Calculated properties

Q: What does DD-PBE0 on HSE06 geometries give for the point defect Ca_In in bixbyite indium sesquioxide (charge +1, spin 1, on the In site with 6 O at a mean 2.18 Å, about Ci symmetry, nucleus: In with 5 O at 2.08 to 2.21 Å, 2.55 Å from the atom with the most spin, mean of 2 alike) (remark: a lower, rearranged state exists)?
A: The indium-115 quadrupole coupling constant eQV_zz/h is 112 MHz and the integrated spin magnetization in the atom's Voronoi volume is -0.007 electrons.

Q: What does r2SCAN on HSE06 geometries give for the (Hf_In + O_i) complex in InGaZnO4 (IGZO) [P2/m] (Ga and Zn ordered in rows, charge 0, spin 1/2, on the In site with 6 O at a mean 2.19 Å, about Cs symmetry, nucleus: In with 6 O at 2.08 to 2.31 Å, 2.08 Å from the atom with the most spin, mean of 2 alike) (remark: this charge is never the stable one)?
A: The indium-115 quadrupole coupling constant eQV_zz/h is 231 MHz and the integrated spin magnetization in the atom's Voronoi volume is -0.004 electrons.